DFT results

| Formula | Case | Method | Remark | Result |
|---|---|---|---|---|
| fluorine-terminated m-ZrO2(001) with a bridging F density of 7.5 nm⁻² | surface Zr atom (bonded to 5 O and 2 F; 1.4 Å below the surface's top heavy atom; one of 4 alike) | r²SCAN+rVV10 | - | shortest bond length Zr-O 1.97 Å; longest bond length Zr-O 2.31 Å; shortest bond length Zr-F 2.14 Å; longest bond length Zr-F 2.15 Å |
| model SiOCH: methylated a-SiO2, 2.8 Si-CH3 nm⁻², 1.4 OH nm⁻² | GeCl4 adsorbed, A = 1.45 nm² per cell | rev-vdW-DF2//r²SCAN+rVV10 | not checked against measurements; one patch of a glass that a learned potential made; the slab may have a lower form | molecular adsorption energy (negative if bound) -0.42 eV |
| amorphous Al2O3 with 7.2 OH/nm² | reaction O-[C3H9Si]* + MoO2Cl2 → O-MoOCl2(O[C3H9Si])* at a full inhibitor layer of (diethylamino)trimethylsilane (bound by SiMe3(NEt2) + H* → SiC3H9* + C4H11N; 2.7 per nm²), at a gas pressure of 10 Pa, in a 1.11 nm² simulation cell | transition-state theory on ωB97M-V//r²SCAN+rVV10 | not checked against measurements; one patch of a glass that a learned potential made; the product can fall back, so it assumes a further step that takes 1 s; the slab has a lower form; with estimated vibrations | log10 of the net rate per site in s⁻¹, ignoring competing reactions (250 °C) -9.7; log10 of the net rate per site in s⁻¹, ignoring competing reactions (400 °C) -10.6; log10 of the net rate per site in s⁻¹, ignoring competing reactions (550 °C) -11.3 |
| short-circuited TiN(111)/Al0.67Sc0.33N(0001)/TiN(111) capacitor with a wurtzite film and Ti-terminated electrodes | 8 cation planes thick, ordered alloy with zigzag chains of the rarer cation, rock-salt TiN strained to fit the film, single domain, with 1/3 N added for each outermost cation at its top interface, polarized away from the top interface | TASK on r²SCAN+rVV10 geometries | not checked against measurements; the electrode is strained by up to 5.6%; an interface reacted; carriers spilled into the film in r2SCAN+rVV10, so barriers and fields reflect a pinned band edge, not the interface | out-of-plane electric field in the film (negative if it opposes the polarization) 13.5 MV/cm |
| dissociative electron ionisation of an isolated W(CO)2(NH3) molecule into W(CO)2⁺, neutral NH3 and 2 outgoing electrons | - | r²SCAN-D4//ωB97X-D3(BJ) | not checked against measurements; a ground state's spin is unsure | thermochemical threshold energy at 0 K 8.96 eV |
| intermediate in the aqueous cleavage of the Si-Si bond of Si(SiH3)F2-SiH3 (a cluster model of silicon) by water (helped by NH3) | 3 further explicit waters, etchant at 1 mol/L, associative path; at this point: adduct | ωB97M-V/SMD//B3LYP-D4 | - | Si-Si Wiberg bond order (bond to the leaving group) 0.92; intrinsic atomic orbital charge on the central Si 1.16 e; intrinsic atomic orbital charge on the leaving Si 0.32 e; Si-O Wiberg bond order (new bond) 0.68 |
| cyclo[CH2CH2CH2CH2CHCH]* → cyclo[CH2CH2CH2CHCHCH]* + H* on the Al-terminated (100) surface of RuAl | - | harmonic transition-state theory on rev-vdW-DF2 | this method missed its lab check on barriers | log10 of the forward rate constant in s⁻¹ (200 °C) 6.1; log10 of the forward rate constant in s⁻¹ (300 °C) 7.3; log10 of the forward rate constant in s⁻¹ (400 °C) 8.2; log10 of the backward rate constant in s⁻¹ (300 °C, per site at unit coverages) 5.3; log10 of the reaction probability per collision from the gas (300 °C) -2.9 |
| gaseous SnCl3(NiPr2) | name: trichloro(diisopropylamido)tin | PBE0-D3(BJ)//ωB97X-D3(BJ) | not checked against measurements | vertical ionization energy 8.31 eV; vertical electron affinity 0.57 eV; adiabatic electron affinity 1.93 eV; anion vertical detachment energy 3.17 eV |
| N_O defect in a-In-Ga-Zn-O with a cation ratio of In:Ga:Zn = 2:3:1 | O site, first coordination shell in the undefected structure: 2 Ga (1.83, 1.87 Å) + 1 In (2.16 Å) | HSE | a learned potential made the glass; not checked against measurements, and a related check on crystals missed; a single hole may be bound too weakly; one site in one model | effective correlation energy U -0.19 eV |
| amorphous InGaZnO4 (cooled at 3 K/ps) | O atom (bonded to 2 In and 1 Ga; 3.72 Å from the defect) at an O vacancy (charge +2; the missing O was bonded to 1 In, 1 Ga and 2 Zn; nearest metals Zn at 2.1 Å, In at 2.2 Å, Zn at 2.3 Å, Ga at 2.6 Å and Ga at 3.6 Å) | HSE06 on r²SCAN geometries | such values missed their lab check; a learned potential made the glass; includes a lasting rearrangement of the glass | quadrupole coupling C_Q of ¹⁷O 5.40 MHz |
| interstitial H in amorphous In-Ga oxide (In:Ga = 1:1) | mean over samples, Fermi level at the conduction band minimum, against ½H2 | r²SCAN | a learned potential made the glass; the activation energy is too high, to judge by measurements | lowest formation energy plus long-range migration barrier (charge +1) 0.17 eV |
| As_Si in PtSi(011) (Si termination, depth 1.9 Å) | indexed with b < a < c | BEEF-vdW on rescaled rev-vdW-DF2 geometries | the same calculation in rev-vdW-DF2 missed its lab check on pure metals; metastable, as the impurity lies lower away from the site | substitution energy (As taken from gaseous AsH3 minus 3/2 H2, Si returned to solid Si) 0.29 eV; segregation energy (from the like site 5.1 Å deep, negative if this site is favored) -0.10 eV |
| substitution step from [TaO(OH)3(H2O)2] + H3PO4 to [Ta(HPO4)(OH)3(H2O)2] + H2O in water | ligand, in any protonation state: phosphate | PBE0-D3(BJ)/SMD//B3LYP-D4 with no outer waters | not checked against measurements, and ωB97M-V/SMD's mean absolute error on binding constants is 8.1 log units | log10 of the equilibrium constant at 25 °C 8.8 |
| initially bare InP(110), after adsorbing 2.7 F per nm² | removal of one surface atom as PF3(g), 1.47 nm² cell | HSE06//r²SCAN+rVV10 | not checked against measurements; a rebuilt layer, which a real surface needn't reach; an upper bound | removal energy (at the easiest site found, with any ligands taken from the surface) 1.26 eV |
| elementary step RuCl2(CO)3* + Al* → RuCl(CO)3* + AlCl* on Ru(0001) | - | harmonic transition-state theory on optB88-vdW//rev-vdW-DF2 | the same calculation in rev-vdW-DF2 missed its lab check on barriers | log10 of the forward rate constant in s⁻¹ (200 °C, per site at unit coverages) 10.0; log10 of the forward rate constant in s⁻¹ (300 °C, per site at unit coverages) 10.5; log10 of the forward rate constant in s⁻¹ (400 °C, per site at unit coverages) 10.8; log10 of the backward rate constant in s⁻¹ (300 °C, per site at unit coverages) 2.5 |
| gas-phase dissociative electron attachment e⁻ + Ru(CO)3(PMe3) → Ru(CO)3⁻ + PMe3 | - | r²SCAN-D4//ωB97X-D3(BJ) | not checked against measurements | thermochemical threshold energy at 0 K 0.24 eV |